{"compound": "Ni2Al3", "space_group": "P-3m1", "system": "H trapped at a vacancy of Al, the lowest of the inequivalent Al sites, H next to 1 Ni, including the vacancy's formation, H taken from H2 gas, removed Al referred to the pure element", "method": "r2SCAN+rVV10 on rescaled r2SCAN geometries", "remark": "not checked against measurements", "E_sol (no ZPE) [eV]": 2.81, "energy of solution corrected for zero-point vibrations using r2SCAN frequencies [eV]": 2.82}
{"compound": "BH2OC(CF3)(CHC(CF3)(O)) on Ir(111)", "method": "rev-vdW-DF2", "remark": "this method missed its lab check; a bond is so stretched that an adsorbate may be little more than its pieces; some starts fell apart, so it may be short-lived", "E_ads (negative if bound) [eV]": -1.99, "E_f vs. BH3(g), H2O(g), CH4(g), HF(g) and H2(g) [eV]": 6.19}
{"compound": "melt-quenched amorphous InGaZnO4 (quench rate 270 K/ps)", "system": "Ga atom (bonded to 4 O; 3.72 Å from the defect) at an O vacancy (charge 0; the missing O was bonded to 2 In and 1 Zn; nearest metals Zn at 1.7 Å, In at 1.8 Å, In at 2.3 Å, Ga at 3.2 Å and Ga at 3.2 Å)", "method": "LAK on r2SCAN geometries", "remark": "such values missed their lab check; a learned potential made the glass", "⁷¹Ga C_Q [MHz]": 19.9}
{"compound": "aqueous oxidation of the Si-Si bond of SiH-Si across the dimer of a nine-atom cage cut from Si(100) and capped with H (a cluster model of silicon) by HO2⁻", "system": "3 further explicit waters, etchant at 1 mol/L, multistep oxidation", "method": "r2SCAN-D4/SMD//B3LYP-D4", "remark": "this method missed its lab check; the change with temperature is unreliable", "log10 of the pseudo-first-order Eyring rate constant per bond in s⁻¹ at 80 °C and 1 mol/L etchant": 6.9}
{"compound": "non-crystalline TiO2 with 4.1 surface OH groups per square nanometer", "system": "H2 adsorbed on a full inhibitor layer of acetic acid (bound by AcOH + OH* → C2H3O2* + H2O; 4.1 per nm²), 1.46 nm² cell", "method": "rev-vdW-DF2//r2SCAN+rVV10", "remark": "r2SCAN+rVV10 missed its lab check on layers' densities and losses; one patch of a glass that a learned potential made", "energy change on adsorption of the intact molecule (negative if bound) [eV]": -0.08}
{"compound": "Cl_O defect in a-In-Ga-Zn-O with a cation ratio of In:Ga:Zn = 4:1:1", "system": "Fermi level at the conduction band minimum, against ½Cl2 and ½O2", "method": "HSE06 (relaxed in HSE06)", "remark": "a learned potential made the glass; not checked against measurements; some sites trap no further electrons", "standard deviation of the site-dependent formation energy for the charge state q = +1 [eV]": 0.44}
{"compound": "Cl atom elimination from HfClBr2 upon gas-phase electron capture to leave the HfBr2⁻ anion", "method": "PBE0-D3(BJ)//ωB97X-D3(BJ)", "remark": "not checked against measurements", "0 K thermochemical threshold energy [eV]": 3.88}
{"compound": "amorphous oxide of In and Ga in the atomic ratio 1:1", "system": "O atom (bonded to 2 In and 1 Ga; 2.86 Å from the defect) at an O vacancy holding one H (charge -1; as H on metal; the missing O was bonded to 3 In; nearest metals In at 1.6 Å, In at 2.1 Å, Ga at 3.1 Å, In at 3.5 Å and In at 3.6 Å)", "method": "DFT (r2SCAN)", "remark": "not checked against measurements; a learned potential made the glass; it may ionize in a larger cell; metals trap two of the electrons, and in HSE06 such forms are almost never as stable as charge +1; without the cell's charged background, about 0.2 eV higher per unit of positive charge; with the core hole its sign may differ", "initial-state contribution to the O 1s binding energy shift from the average over O atoms in the defect-free film [eV]": -0.37, "initial-state O 1s core-level binding energy shift relative to the same atom in the defect-free structure [eV]": 0.09}
{"compound": "reaction of the OH⁻ anion with MoO2(OH)–OMoO2OH (model compound for MoO3) that cleaves the Mo–O linkage in water", "system": "3 further explicit waters, etchant at 1 mol/L, hydrolysis", "method": "ωB97M-V/C-PCM//B3LYP-D4", "remark": "this method missed its lab check; the metal has fewer neighbors than in many solids, so may react far more easily than its film; the metal may hold too few waters; ωB97M-V's barriers on metals are below measured ones; forms with a further bridge, which can be much lower, were left out", "Gibbs free energy barrier at 25 °C (largest rise from the reactants or any preceding minimum) [kJ/mol]": 20.9, "log10 of the pseudo-first-order Eyring rate constant per bond in s⁻¹ at 25 °C and 1 mol/L etchant": 9.1}
{"compound": "the gas-phase reaction Nb(NEtMe)5 + H2O → Nb(NEtMe)4(OH) + HNEtMe", "method": "transition-state theory on PBE0-D3(BJ)", "remark": "not checked against measurements; the reactants first form a complex; the barrier from the reactants' complex may be much higher", "decadic logarithm of the rate per molecule (s⁻¹) at T = 200 °C with 100 Pa of the co-reactant": 1.6, "decadic logarithm of the rate per molecule (s⁻¹) at T = 300 °C with 100 Pa of the co-reactant": 1.6, "decadic logarithm of the rate per molecule (s⁻¹) at T = 400 °C with 100 Pa of the co-reactant": 1.7}
{"compound": "a-WO3 with 4.1 OH/nm² (W native oxide model)", "system": "reaction H2 → H* + H*, 1.46 nm² cell", "method": "ωB97M-V//r2SCAN+rVV10", "remark": "r2SCAN+rVV10 missed its lab check on barriers; one patch of a glass that a learned potential made", "activation barrier relative to the adsorbed state [eV]": 1.89, "ETS − E(separated reactants) [eV]": 1.79}
{"compound": "amorphous oxide of Ga and Zn in the atomic ratio 2:1", "system": "O atom (bonded to 2 Ga and 1 Zn; 3.88 Å from the defect) at interstitial H (charge +1; as a hydroxyl; nearest metals Zn at 2.2 Å, Zn at 2.4 Å, Zn at 2.5 Å, Ga at 2.7 Å and Zn at 2.9 Å)", "method": "HSE06 on r2SCAN geometries", "remark": "such values missed their lab check; a learned potential made the glass", "¹⁷O quadrupolar coupling constant C_Q [MHz]": 4.53}